With r2SCAN, we obtain for Re migration by the vacancy mechanism in RuTi (Pm-3m) (on Ti's site, paired with a vacancy of Ti) (remark: this method missed its lab check; may not be converged with the cell's size) an activation energy for diffusion with a frozen-in vacancy concentration of 3.35 eV.
Calculations on vacancy-mediated iron diffusion in hafnium diboride (P6/mmm, #191) (substitutional on the Hf site, paired with V_Hf) with optB86b-vdW on r²SCAN geometries (remark: the same calculation in r2SCAN missed its lab check; may not be converged with the cell's size; an upper bound) yield an activation energy for diffusion with a frozen-in vacancy concentration of 4.95 eV.
Calculations on vacancy-mediated tantalum diffusion in rhodium monosilicide (Pnma, #62) (Rh-substitutional, in a pair with V_Rh, axes chosen so that c > a > b) with RPBE on r²SCAN geometries (remark: the same calculation in r2SCAN missed its lab check; may not be converged with the cell's size; an upper bound) yield an activation energy for diffusion with a frozen-in vacancy concentration of 2.31 eV.
Calculations on vacancy-mediated gallium diffusion in tantalum monocarbide (Fm$\bar{3}$m, #225) (substitutional on the C site, paired with V_C) with RPBE on r²SCAN geometries (remark: the same calculation in r2SCAN missed its lab check) yield an activation energy for diffusion with a frozen-in vacancy concentration of 3.14 eV.